DFT results

Crystal, System, Method, Remark, Result
w-GaN:Lu with Lu at 33.3% of cation sites, "(0001) layer under equibiaxial strain of 0%, one Ga32Lu16N48 special quasi-random cell, domain-wall-free polarity inversion through the h-BN-like layered structure", HSE06 on r²SCAN+rVV10 geometries, not checked against measurements, polarisation switching barrier 358.5 meV per formula unit
polar orthorhombic (Pca21) HfO2 with Er on 6.25% of the cation sites and compensating vacancies on 1.56% of the O sites, "(111) film at +2% biaxial strain, one quasi-random Hf30Er2O63 cell, uniform polarization reversal with the polar and spacer layers swapping roles", HSE06 on r²SCAN+rVV10 geometries, "not checked against measurements; may be too low, as this method's own top may lie elsewhere; another path to the same state is lower", polarisation switching barrier 41.1 meV per formula unit
polar orthorhombic ZrO2 (space group Pca2_1) with 12.5% of the cations replaced by Gd and 6.25% of the anions replaced by F, "zero stress, one Zr28Gd4O60F4 SQS supercell, coherent switching path through the t-phase", GGA-PBEsol, not checked against measurements; the tetragonal structure is distorted, "polarisation switching barrier 43.0 meV per formula unit; reaction energy of polarization switching, E_final − E_initial, without dopant rearrangement 19.4 meV per formula unit; Ps = ΔP/2 along the c axis 47.4 μC/cm2"
"Sr/Ta co-substituted Pca2₁ Hf0.5Zr0.5O2 (Sr on 3.12% of cation sites, Ta on 6.25% of cation sites)", "zero stress, one Zr15Hf14Ta2SrO64 SQS supercell, coherent switching path through the t-phase", HSE06 on r²SCAN+rVV10 geometries, not checked against measurements, polarisation switching barrier 48.9 meV per formula unit
polar orthorhombic (Pca21) Hf0.5Zr0.5O2 with Y on 6.25% of the cation sites and W on 3.12% of the cation sites, "stress-free, one quasi-random Zr15Hf14Y2WO64 cell, lowest unconstrained path found for polarization reversal in 32 formula units", HSE06 on r²SCAN+rVV10 geometries, not checked against measurements; the saddle is unconfirmed, polarisation switching barrier 31.0 meV per formula unit
"Y/V co-substituted Pca2₁ ZrO2 (Y on 3.12% of cation sites, V on 3.12% of cation sites)", "stress-free, one Zr30YVO64 SQS, homogeneous ferroelectric reversal, oxygen shifting across the cation planes via the Pbcm phase", HSE06 on r²SCAN+rVV10 geometries, not checked against measurements, polarisation switching barrier 161.9 meV per formula unit
"Y/Nb co-substituted Pca2₁ HfO2 (Y on 6.25% of cation sites, Nb on 6.25% of cation sites)", "(001) thin film, 0% epitaxial strain, one Hf28Y2Nb2O64 SQS supercell, lowest unconstrained path found for ferroelectric switching of 32 f.u.", GGA-PBEsol, not checked against measurements, polarisation switching barrier 37.8 meV per formula unit
"indium-doped HfO2 in the polar Pca2_1 phase, In on 6.25% of cation sites with compensating V_O on 1.56% of O sites", "(001) thin film, -2% epitaxial strain, one Hf30In2O63 SQS supercell, lowest unconstrained path found for ferroelectric switching of 32 f.u.", GGA-PBEsol, not checked against measurements, polarisation switching barrier 35.9 meV per formula unit
"Al/P co-substituted Pca2₁ HfO2 (Al on 3.12% of cation sites, P on 3.12% of cation sites)", "stress-free, one Hf30AlPO64 SQS, homogeneous ferroelectric reversal, oxygen shifting across the cation planes via the Pbcm phase", LDA, not checked against measurements; a more distorted form of the stress-free polar phase is lower, "polarisation switching barrier 158.8 meV per formula unit; reaction energy of polarization switching, E_final − E_initial, without dopant rearrangement -2.7 meV per formula unit; Ps = ΔP/2 along the c axis 75.7 μC/cm2"
w-BeO:Zn with Zn at 33.3% of cation sites, "fully relaxed, one Be32Zn16O48 SQS, uniform switching through the layered hexagonal (P6_3/mmc) structure", r²SCAN+rVV10, not checked against measurements, "polarisation switching barrier 259.9 meV per formula unit; reaction energy of polarization switching, E_final − E_initial, without dopant rearrangement 1.2 meV per formula unit"
"zinc-doped Hf0.5Zr0.5O2 in the polar Pca2_1 phase, Zn on 3.12% of cation sites with compensating V_O on 1.56% of O sites", "(111) thin film, in-plane biaxial strain +2%, one Zr16Hf15ZnO63 quasirandom supercell, homogeneous ferroelectric switching along the Pbcm path in which O²⁻ penetrates the cation planes", r²SCAN+rVV10, not checked against measurements, "polarisation switching barrier 154.2 meV per formula unit; reaction energy of polarization switching, E_final − E_initial, without dopant rearrangement -1.7 meV per formula unit; Ps = ΔP/2 along the c axis 70.3 μC/cm2; Ps along the film normal 40.0 μC/cm2"
polar orthorhombic (Pca21) ZrO2 with uncompensated vacancies on 1.56% of the O sites, "(111) film at -2% biaxial strain, Zr32O63 cell, uniform polarization reversal with the polar and spacer layers swapping roles", GGA-PBEsol, not checked against measurements, "polarisation switching barrier 31.9 meV per formula unit; reaction energy of polarization switching, E_final − E_initial, without dopant rearrangement 6.8 meV per formula unit; Ps = ΔP/2 along the c axis 59.3 μC/cm2"
polar orthorhombic ZrO2 (No. 29) with 1.56% of the anions replaced by C and 1.56% of the O sites vacant to balance charge, "polarization flipped uniformly in a stress-free Zr32CO62 cell, Pbcm route with oxygen moving to the other side of the cation planes", HSE06 on r²SCAN+rVV10 geometries, not checked against measurements, polarisation switching barrier 187.7 meV per formula unit